0.5 ML O(3-fold hollow)/Mo(110)-(2×1), surface O atom (bonded to 3 Mo, and to Ti of the adsorbate; 0.1 Å above the adsorbate-free surface's top heavy atom) beside reacted TiCl4 (split into Cl2Ti (on Mo and O) and 2 × Cl (on Mo)), coverage 0.89 per nm²
functional: r2SCAN+rVV10
remark: other products may be lower
d_min(O–Mo): 2.07 Å
d_max(O–Mo): 2.16 Å
distance from surface O to the bonded Ti atom of the adsorbate: 1.93 Å

amorphous indium zinc oxide (1:1 In:Zn) with one O replaced by N, at an O site originally bonded to Zn at 1.93 Å, In at 2.11 Å, In at 2.13 Å, In at 2.62 Å
functional: DD-PBE0
remark: a learned potential made the glass; not checked against measurements, and a related check on crystals missed; one site in one model
O vacancy filling energy relative to ½N₂ (q = 0 empty, q = -1 filled, EF at the CBM, negative if exothermic): 0.59 eV
O vacancy filling energy relative to ½N₂ (q = +2 empty, q = -1 filled, EF at the CBM, negative if exothermic): 0.01 eV

amorphous In-Ga-Zn-O (In:Ga:Zn = 4:2:3), O atom (bonded to 2 In and 1 Ga; 2.62 Å from the defect) at an O vacancy holding two H (charge +2; as one H on metal and a hydroxyl; the missing O was bonded to 1 In, 1 Ga and 2 Zn; nearest metals Ga at 1.8 Å, Zn at 2.1 Å, In at 2.5 Å, Zn at 2.9 Å and Zn at 3.5 Å)
functional: r²SCAN
remark: not checked against measurements; a learned potential made the glass; without the cell's charged background, about 0.2 eV higher per unit of positive charge; with the core hole its sign may differ
O 1s XPS binding energy shift (initial-state approximation) referenced to the mean of all O sites in the defect-free film: -0.30 eV
initial-state O 1s core-level binding energy shift relative to the same atom in the defect-free structure: -0.10 eV

wurtzite aluminum nitride [P6₃mc], P replacing Al, charge +2
functional: r²SCAN
remark: such values missed their lab check, which had only other elements
Al 2p BE(defective) − BE(pristine), initial state only, 8-atom mean for the lower-valued of 2 kinds of site at 3.1 Å from the defect centre: 1.18 eV
Al 2p BE(defective) − BE(pristine), initial state only, 4-atom mean for the higher-valued of 2 kinds of site at 3.1 Å from the defect centre: 1.23 eV

isolated Be⁰–B⁰ atom pair, lowest electronic state found, positive if the B end is positive
functional: scalar-relativistic r2SCAN
μ at 1.2 Å separation: -2.03 D
μ at 1.3 Å separation: -2.19 D
μ at 1.4 Å separation: -2.26 D
μ at 1.5 Å separation: -2.28 D

gas-phase reaction Hf(OMe)4 → HfH(OMe)3 + HCHO
functional: ωB97M(2)//PBE0-D3(BJ)
remark: not checked against measurements; the saddle lies below the separated products
HTS − H_reactants at 298 K, single step: 227.1 kJ mol⁻¹

a-InGaZnO₄, O atom (bonded to 3 In; 3.83 Å from the defect) at an O vacancy (charge +2; the missing O was bonded to 1 In, 1 Ga and 2 Zn; nearest metals Zn at 1.9 Å, Ga at 2.4 Å, Zn at 2.5 Å, In at 2.6 Å and Ga at 3.4 Å)
functional: LAK on r2SCAN geometries
remark: such values missed their lab check; a learned potential made the glass; includes a lasting rearrangement of the glass
NQCC C_Q for ¹⁷O: 4.55 MHz

reaction SiCH3* + H* → CH4* + Si* on Si-terminated C49-TiSi2(021) (axes a < c < b)
functional: harmonic transition-state theory on rev-vdW-DF2
remark: this method missed its lab check on barriers
log10 of the forward reaction rate per site in s⁻¹ at unit coverages and 200 °C: -8.2
log10 of the forward reaction rate per site in s⁻¹ at unit coverages and 300 °C: -4.4
log10 of the forward reaction rate per site in s⁻¹ at unit coverages and 400 °C: -1.7
log10 of the backward rate constant in site⁻¹ s⁻¹ at 300 °C and unit coverages: -1.7

α-quartz silica [P3₂21], C replacing O complexed with C replacing Si, charge 0, C1 symmetry, local vibrational mode: the 3rd highest of 3, in a phonon gap
functional: PBEsol at r2SCAN's lattice
remark: its lab check passed, but had no case like this
harmonic wavenumber ν̃: 918 cm⁻¹

a Si vacancy near the interface of SiO2 on Si0.75Ge0.25(110) strained to Si, 4.5 Å into the Si0.75Ge0.25 from interface 2, at a site bonded to 1 Ge + 3 Si
functional: HSE
remark: one site in one model; shallow levels aren't counted; a nearby site is lower; a lower state of another sort isn't counted; a broken-symmetry spin state
stable charge state at the VBM of Si₀.₇₅Ge₀.₂₅: 0.00 e
q(EF = E_CBM), Si₀.₇₅Ge₀.₂₅: -2 e

S substituting for Co at the Σ9 (221)[1-10] symmetric tilt grain boundary in fluorite CoSi2, 0.79 solute atoms per nm²
functional: RPBE
remark: not checked against measurements; the solute's site lies off the boundary plane
segregation energy at the most favorable site relative to the corresponding bulk CoSi₂ site, negative if segregating: -0.03 eV

β-silicon nitride, Nb replacing Si, net spin 0 μB at charge +1 and 1 μB at charge 0
functional: HSE
total mass-weighted distortion ΔQ (+1/0): 1.28 amu^½ Å
maximum atomic displacement between charge states +1 and 0: 0.10 Å